4H-silicon carbide, pair made of beryllium incorporated on the silicon sublattice and sulfur incorporated on the carbon sublattice, 4H polytype, charge +1, spin 1/2, on the hexagonal site of Si and the quasi-cubic site of C, about C1 symmetry; r2SCAN on HSE06 geometries; N↑ − N↓ summed over all Be atoms 0.05 electrons; N↑ − N↓ summed over all C atoms 0.89 electrons; N↑ − N↓ summed over all S atoms 0.02 electrons; N↑ − N↓ summed over all Si atoms 0.03 electrons